crystal; symmetry; functional; result
Na3LiCe3S8; R-3m; r2SCAN shifted to the HSE06 gap; "calculated energy difference ΔE (absorption onset minus band gap) 0.13 eV; direct absorption edge (α = 10 μm⁻¹) 2.39 eV; α_dir(589 nm) 7.7 per μm; photovoltaic efficiency limit of a 0.5 μm film from direct optical transitions 23.5 %"
Fe₅Co₂; I4/mmm; r²SCAN; "mean Bader atomic volume of iron 11.3 Å³; mean Bader atomic volume of cobalt 11.9 Å³"